Calculated properties

Compound, Symmetry, Case, Functional, Remark, Result, measured
Ti4MoN4, "I4/m, no. 87", "(100) facet, t_film = 9.9 Å", HISS, -, computed electronic band gap 0.00 eV, -
HfZr3NbN5, R3m, "neutral Zr vacancy (site 1 of 3), 30-atom cell", PBEsol+DMFT, -, maximum long-time d-shell magnetic moment in the paramagnetic phase 0.072 Bohr magnetons; instantaneous d-shell moment (maximum over sites) 1.568 Bohr magnetons, -
Pd5CuBi, "P4/mmm, no. 123", -, r²SCAN, -, "near-Fermi-level density of states (DOS, window half-width ≈ 0.4 eV) 0.700 states/eV per atom", -
Mg3Zn8Al, "Cm, no. 8", "neutral Al antisite on the Mg site (next to 1 Al, 3 Mg and 12 Zn), calculated in a cell of 36 atoms", GGA-PBEsol, -, "near-Fermi-level density of states (DOS, window half-width ≈ 0.4 eV) 0.299 states/eV per atom", -
Zr3GeO8, "I-42m, no. 121", "Mn substituting for Ge, sublattice concentration 1/4", r2SCAN+rVV10, -, total spin magnetic moment of the cell 3 Bohr magnetons; highest spin moment of any atom 2.519 Bohr magnetons, -
alpha-PbO2, -, "Lu substituting for Pb, sublattice concentration 1/16", HSE, -, computed largest eigenvalue gap in the neighborhood of the Fermi level 0.725 eV; computed occupied-unoccupied gap 0.725 eV; total spin magnetic moment of the cell 1 Bohr magnetons; highest spin moment of any atom 0.489 Bohr magnetons, "undoped PbO2 (β, P42/mnm): optical gap 1.7 eV"
Ca2Pd6Si, "R-3m, no. 166", "Ge substituting for Si, sublattice concentration 1/4", GGA-PBEsol, -, "near-Fermi-level density of states (DOS, window half-width ≈ 0.4 eV) 0.234 states/eV per atom", -
ScGa, Cmcm, "(100) surface, 15.8 Å film", OFR2, -, WF 3.71 eV, -
CuSnSb2, I-42d, "(110) surface, 4.3 Å film", GGA-PBEsol, -, specific surface energy 0.46 J/m2, -
ZrMoO5, "C2/c, no. 15", -, HSE, doubtful: it relaxed to a cell whose proportions differ from the given one's by over 8%, formation energy -2.57 eV atom⁻¹, -
InAl5N5P, "Cm, no. 8", "neutral Li in an interstitial position, pure-element reservoirs, 36-atom supercell", r²SCAN, -, formation energy E_f 1.49 eV, -
Mg2CdS2Se, "Cmc2_1, no. 36", "(010) facet, t_film = 10.7 Å", HSE, -, computed E_g^dir 3.367 eV, -
Hg8MgCdSe8Te2, C2, -, r²SCAN, -, mass density 7.158 g cm⁻³; nearest-neighbor distance averaged over all atoms 2.678 Å; lattice parameter a 6.269 Å; b-axis length 31.03 Å; c-axis length 6.269 Å; interaxial angle β in the conventional cell 90.10 degrees, -
Co4PtNi2, "R3m, no. 160", "(11-20) facet, t_film = 5.1 Å", r²SCAN, -, "near-Fermi-level density of states (DOS, window half-width ≈ 0.2 eV) 0.866 states/eV per atom; spin polarization near E_F -59.80 %; highest spin moment of any atom 2.142 Bohr magnetons", -
Sc2NiZn3, R-3m, "neutral Sc-on-Ni antisite, 24-atom cell, from the pure elements", TM, doubtful: it includes the strain energy of another functional's geometry, formation energy E_f 0.96 eV, -
ordered Sc0.75Ga0.25N, "C2/m, no. 12", "(010) facet, t_film = 6.2 Å", HSE12+SOC, -, electron affinity χ 1.76 eV, -